DFT results

At the DFT (r2SCAN) level, Ac2O2S (P-3m1, #164) shows a density of 7.77 g/cm³, an energy above competing phases of -117 meV/atom and a cohesive energy of 6.55 eV/atom.
At the DFT (r2SCAN) level, the hafnium tin boride Hf3Sn2B3 (P-6m2, #187) shows a density of 10.92 g/cm³, an energy above competing phases of 31 meV/atom, a cohesive energy of 6.25 eV/atom and a states at Fermi level of 0.16 per eV per atom.
According to vdW-DF3-opt2, CaSbS2F (P4/nmm, #129) has a density of 4.01 g/cm³, an energy above competing phases of 13 meV/atom and a states at Fermi level of 0.01 per eV per atom.
According to DFT (r2SCAN), Li9Sr8MgGa8Al12Si2N31 (P1, #1) has a density of 4.25 g/cm³, an energy above competing phases of 53 meV/atom and a cohesive energy of 4.64 eV/atom.
According to DFT (r2SCAN), the manganese aluminum nitride MnAlN2 (P3m1, #156) has a density of 4.21 g/cm³, a cohesive energy of 5.04 eV/atom and a states at Fermi level of 0.275 per eV per atom.
According to DFT (r2SCAN), the lithium calcium tin telluride Li2Ca2Sn2Te5 (P-3m1, #164) has a density of 4.84 g/cm³, an energy above competing phases of 41 meV/atom and a cohesive energy of 3.37 eV/atom.
According to DFT (r2SCAN), AgZr6C3S6 (P-31m, #162) has a density of 4.90 g/cm³, an energy above competing phases of 145 meV/atom, a cohesive energy of 6.16 eV/atom and a states at Fermi level of 0.17 per eV per atom.
According to r2SCAN+rVV10, the calcium aluminum telluride CaAl2Te4 (I422, #97) has a density of 4.56 g/cm³, an energy above competing phases of 28 meV/atom and a cohesive energy of 3.70 eV/atom.
At the DFT (r2SCAN) level, the Nb-Co-Au compound Nb3Co2Au3 (P4/mmm, #123) shows a density of 12.82 g/cm³, an energy above competing phases of 27 meV/atom, a cohesive energy of 4.99 eV/atom and a states at Fermi level of 0.56 per eV per atom.
According to DFT (r2SCAN), KSr3Ir2Ta2O12 (Pn-3, #201) has a density of 8.20 g/cm³, an energy above competing phases of 10 meV/atom, a cohesive energy of 6.06 eV/atom and a states at Fermi level of 0.27 per eV per atom.
According to r2SCAN+rVV10, CaIn2As2 (P63/mmc) has a density of 5.26 g/cm³, an energy above competing phases of -53 meV/atom and a cohesive energy of 3.49 eV/atom.
At the r2SCAN+rVV10 level, alpha-SeO2 shows a density of 4.24 g/cm³, an energy above competing phases of -198 meV/atom and a cohesive energy of 3.55 eV/atom. In the lab, it shows a density of 4.161 g/cm³ (selenolite, tetragonal, 299 K, X-ray diffraction).
According to DFT (r2SCAN), monoclinic InGaO3 (C2/m) has a density of 6.26 g/cm³ and a cohesive energy of 4.72 eV/atom.
According to DFT (r2SCAN), L12 LaPd3 (Pm-3m, #221) has a density of 10.25 g/cm³, an energy above competing phases of -60 meV/atom, a cohesive energy of 4.88 eV/atom and a states at Fermi level of 0.23 per eV per atom.
At the hybrid DFT (HSE06) level, the lead palladium sulfide Pb15PdS32 (I4, #79) shows a density of 6.11 g/cm³ and an energy above competing phases of 68 meV/atom.
At the r2SCAN+rVV10 level, the potassium yttrium zinc telluride KYZnTe3 (Cmcm, #63) shows a density of 4.92 g/cm³, an energy above competing phases of 15 meV/atom and a cohesive energy of 3.68 eV/atom.
At the r2SCAN+rVV10 level, As9S7 (P1) shows a density of 3.67 g/cm³, an energy above competing phases of 20 meV/atom and a cohesive energy of 3.19 eV/atom.
According to DFT (r2SCAN), the manganese aluminum carbide Mn3AlC (Pm-3m, #221) has a density of 5.46 g/cm³, an energy above competing phases of -8 meV/atom, a cohesive energy of 4.36 eV/atom and a states at Fermi level of 0.52 per eV per atom.
At the DFT (r2SCAN) level, Hf3B4Bi (P-6m2, #187) shows a density of 12.49 g/cm³, an energy above competing phases of 123 meV/atom, a cohesive energy of 6.51 eV/atom and a states at Fermi level of 0.19 per eV per atom.
At the r2SCAN+rVV10 level, the tantalum niobium lead selenide Ta8Nb8PbSe7 (P4mm, #99) shows a density of 10.69 g/cm³, an energy above competing phases of 13 meV/atom, a cohesive energy of 6.49 eV/atom and a states at Fermi level of 0.38 per eV per atom.
According to r2SCAN+rVV10, the indium tantalum tungsten selenide InTa2WSe6 (P-6, #174) has a density of 7.71 g/cm³, an energy above competing phases of 38 meV/atom, a cohesive energy of 5.11 eV/atom and a states at Fermi level of 0.33 per eV per atom.
At the r2SCAN+rVV10 level, Hg2CdSe3 (Cc) shows a density of 7.21 g/cm³, an energy above competing phases of 20 meV/atom, a cohesive energy of 2.21 eV/atom and a states at Fermi level of 0.00 per eV per atom.
According to r2SCAN+D4, LaBiSe3 (P21/m) has a density of 7.24 g/cm³, an energy above competing phases of 114 meV/atom and a states at Fermi level of 0.26 per eV per atom.
According to r2SCAN+rVV10, Zr6HgAl6C9Sb2 (R-3m, #166) has a density of 5.94 g/cm³, an energy above competing phases of 34 meV/atom, a cohesive energy of 6.20 eV/atom and a states at Fermi level of 0.13 per eV per atom.